Computed values

MgZnAsF (space group P3m1, No. 156), at 2 GPa; SevenNet-0 (machine-learned potential); minimum optical phonon frequency ω_min at the Γ point (imaginary modes negative) -82.52 cm⁻¹
CuCdZn2O4 (space group Pm, No. 6); MACE-MPA-0 (machine-learned potential); minimum optical phonon frequency ω_min at the Γ point (imaginary modes negative) 62.00 cm⁻¹
hcp Al (space group P63/mmc, No. 194), -0.5% biaxial strain in the (0001) plane; EAM (force field); minimum optical phonon frequency ω_min at the Γ point (imaginary modes negative) 120.3 cm⁻¹
ordered In0.5Ga0.5P (space group P3m1, No. 156); DFT (PBE); minimum optical phonon frequency ω_min at the Γ point (imaginary modes negative) 44.22 cm⁻¹
Mg2GeSiN4 (space group Pc, No. 7); DFT (PBEsol); minimum optical phonon frequency ω_min at the Γ point (imaginary modes negative) 168.0 cm⁻¹; direction-averaged optical dielectric constant 4.717; long-wavelength index of refraction (isotropic average) 2.172
VTaO4 (space group Cmc21, No. 36); CHGNet 0.3.0 (machine-learned potential); minimum optical phonon frequency ω_min at the Γ point (imaginary modes negative) -101.6 cm⁻¹
rock-salt ZrN, -2.4% uniaxial strain along [001]; SevenNet-l3i5 (machine-learned potential); minimum optical phonon frequency ω_min at the Γ point (imaginary modes negative) 450.9 cm⁻¹
ordered Ge0.25Si0.75 (space group Pmn21, No. 31), -0.75% biaxial strain in the (001) plane; DFT-LDA; minimum optical phonon frequency ω_min at the Γ point (imaginary modes negative) 98.13 cm⁻¹
ScB5P6 (space group P-62m, No. 189); GFN1-xTB (tight binding); minimum optical phonon frequency ω_min at the Γ point (imaginary modes negative) -337.6 cm⁻¹
GeSi11 (space group Pmm2, No. 25), +1% uniaxial strain along [010]; Tersoff (force field); minimum optical phonon frequency ω_min at the Γ point (imaginary modes negative) 97.91 cm⁻¹
BaSrTi2S6 (space group P-6m2, No. 187); PET-OMAD-S (machine-learned potential); minimum optical phonon frequency ω_min at the Γ point (imaginary modes negative) -87.53 cm⁻¹
PtSi (space group Pnma, No. 62), on the lattice of NiSi; PET-OMat-S (machine-learned potential); minimum optical phonon frequency ω_min at the Γ point (imaginary modes negative) 79.11 cm⁻¹
KO4I (space group F-43m, No. 216); DFT (PBE); minimum optical phonon frequency ω_min at the Γ point (imaginary modes negative) -109.2 cm⁻¹
MgAg2 (space group Cmcm, No. 63), at 8 GPa; DFT (PBEsol); minimum optical phonon frequency ω_min at the Γ point (imaginary modes negative) 74.14 cm⁻¹
In3Te4 (space group Fd-3m); MACE-MPA-0 (machine-learned potential); minimum optical phonon frequency ω_min at the Γ point (imaginary modes negative) 12.12 cm⁻¹
InGaPAs (space group R3m, No. 160), -0.75% uniaxial strain along [0001]; GFN1-xTB (tight binding); minimum optical phonon frequency ω_min at the Γ point (imaginary modes negative) 33.38 cm⁻¹
InSbSe3 (space group R3m, No. 160), -0.75% biaxial strain in the (0001) plane; MACE-MPA-0+D3(BJ) (machine-learned potential); minimum optical phonon frequency ω_min at the Γ point (imaginary modes negative) 42.63 cm⁻¹
ordered Si0.25Ge0.75 (space group P-4m2, No. 115); r2SCAN meta-GGA; minimum optical phonon frequency ω_min at the Γ point (imaginary modes negative) 95.25 cm⁻¹
HfNbC2 (space group P-6m2); DFT (PBE); minimum optical phonon frequency ω_min at the Γ point (imaginary modes negative) 86.37 cm⁻¹
L12 LaPd3 (space group Pm-3m, No. 221); DFT (PBE); minimum optical phonon frequency ω_min at the Γ point (imaginary modes negative) 92.64 cm⁻¹
AgAu4Sn (space group P-6m2); PET-OMat-S (machine-learned potential); minimum optical phonon frequency ω_min at the Γ point (imaginary modes negative) -36.55 cm⁻¹
gamma-InSe (space group R3m), +1% biaxial strain in the (0001) plane; PBE+D3(BJ); minimum optical phonon frequency ω_min at the Γ point (imaginary modes negative) 39.40 cm⁻¹
cubic BaF2 (space group Fm-3m, No. 225); DFT (PBE); minimum optical phonon frequency ω_min at the Γ point (imaginary modes negative) 164.9 cm⁻¹; direction-averaged optical dielectric constant 2.332 [measured: electronic permittivity = 2.1]
Ga3Li (space group Pm-3m, No. 221); DFT (PBEsol); minimum optical phonon frequency ω_min at the Γ point (imaginary modes negative) 97.20 cm⁻¹
Mg4S2SeTe (space group P3m1, No. 156); DFT (PBE); minimum optical phonon frequency ω_min at the Γ point (imaginary modes negative) 37.00 cm⁻¹; direction-averaged optical dielectric constant 4.664; long-wavelength index of refraction (isotropic average) 2.160
Co3NiHf4 (space group Im-3m, No. 229); PET-OMat-S (machine-learned potential); minimum optical phonon frequency ω_min at the Γ point (imaginary modes negative) 22.64 cm⁻¹
ScGaAl2N4 (space group Pm, No. 6), +4.5% biaxial strain in the (010) plane; r2SCAN meta-GGA; minimum optical phonon frequency ω_min at the Γ point (imaginary modes negative) 147.6 cm⁻¹; direction-averaged optical dielectric constant 5.275; long-wavelength index of refraction (isotropic average) 2.297
L10 PtZn, at 6 GPa; DFT (PBE); minimum optical phonon frequency ω_min at the Γ point (imaginary modes negative) 161.2 cm⁻¹
Mg3SSe2 (space group I-4m2, No. 119); DFT (PBEsol); minimum optical phonon frequency ω_min at the Γ point (imaginary modes negative) 67.56 cm⁻¹; direction-averaged optical dielectric constant 4.542; long-wavelength index of refraction (isotropic average) 2.131; signed birefringence (nε − nω) 0.001
In8N5P3 (space group P3m1); PET-OMat-S (machine-learned potential); minimum optical phonon frequency ω_min at the Γ point (imaginary modes negative) 28.31 cm⁻¹
GaB4N3P2 (space group R3m, No. 160); PET-OMAD-S (machine-learned potential); minimum optical phonon frequency ω_min at the Γ point (imaginary modes negative) 114.7 cm⁻¹
Mo4Al2CO (space group P-3m1); MACE-MPA-0 (machine-learned potential); minimum optical phonon frequency ω_min at the Γ point (imaginary modes negative) -299.4 cm⁻¹